At the HISS level, S on the O site in tetragonal CuRh2O4 (1 in 16) shows a net spin moment of the cell of 4 μB and a largest spin moment on one atom of 0.812 μB.
At the r2SCAN+rVV10 level, P on the Se site in Cs2MnSe2 in No. 72 (1 in 12) (remark: not the ground state) shows a net spin moment of the cell of 29 μB and a largest spin moment on one atom of 4.447 μB.
At the DFT-LDA level, Rh on the Si site in orthorhombic SiS2 in No. 72 (25% Rh) shows a net spin moment of the cell of 1 μB and a largest spin moment on one atom of 0.359 μB.
At the rev-vdW-DF2 level, Cd on the Cu site in delafossite ScCuO2 in No. 166 (1 in 7) (remark: doubtful) shows a net spin moment of the cell of 0.467 μB and a largest spin moment on one atom of 0.087 μB.
At the r2SCAN+D3(BJ) level, P on the Te site in a sheet of MoSeTe (1 in 12) shows a net spin moment of the cell of 1 μB and a largest spin moment on one atom of 0.244 μB.
At the r2SCAN meta-GGA level, Ru on the Lu site in M-type LuTaO4 (1 in 4) shows a net spin moment of the cell of 1 μB and a largest spin moment on one atom of 0.739 μB.
At the HSEsol level, Mg on the Al site (site 3 of 4) in ordered Ga0.375Al0.625N in No. 6 (1 in 10) (remark: doubtful) shows a net spin moment of the cell of 0.262 μB and a largest spin moment on one atom of 0.059 μB.
According to rMS-RPBEl, Bi on the Zr site in Ba2ZrTiO6 in No. 99 (1 in 4) (remark: doubtful) has a net spin moment of the cell of 0.954 μB.
According to r2SCAN meta-GGA, Na on the Al site in MgAl2O4 in No. 63 (25% Na) has a net spin moment of the cell of 2 μB and a largest spin moment on one atom of 0.619 μB.
At the r2SCAN meta-GGA level, a neutral vacancy on the Cl sublattice in RbCaCl3 in No. 161 (30-atom cell) shows a net spin moment of the cell of 1 μB and a largest spin moment on one atom of 0.062 μB.
According to PBEsol+SOC, In on the Ga site (2-fold site) in FeGa5 in No. 140 (1 in 20) (remark: doubtful) has a net spin moment of the cell of 2.123 μB and a largest spin moment on one atom of 0.761 μB.
According to HSE06 hybrid DFT, a neutral vacancy on the P sublattice in Ba2Ca2PBiO in No. 107 (35-atom cell) (remark: doubtful) has a net spin moment of the cell of 0.500 μB and a largest spin moment on one atom of 0.016 μB.
At the GGA-PBEsol level, a neutral vacancy on the Hf sublattice in rutile HfO2 in No. 136 (24-atom cell) (remark: doubtful: two programs disagree under PBEsol) shows a net spin moment of the cell of 3.968 μB and a largest spin moment on one atom of 0.605 μB.
At the r2SCAN+rVV10 level, a neutral vacancy on the As sublattice in Sr4As2Te in No. 141 (28-atom cell) (remark: doubtful) shows a net spin moment of the cell of 0.500 μB and a largest spin moment on one atom of 0.015 μB.
At the r2SCAN+D3(BJ)-ATM level, a neutral Cd vacancy (site 3 of 3) in Cd3ZnSe2Te2 in Pm (32-atom cell) (remark: doubtful: the moment doesn't fit the electron count, so bands are partly filled on this k-mesh) shows a net spin moment of the cell of 1.107 μB and a largest spin moment on one atom of 0.169 μB.
According to MS-PBEl, a neutral vacancy on the In sublattice (site 1 of 3) in Y2Sc2In3N7 in No. 160 (42-atom cell) (remark: doubtful: the moment doesn't fit the electron count, so bands are partly filled on this k-mesh) has a net spin moment of the cell of 2.001 μB and a largest spin moment on one atom of 0.309 μB.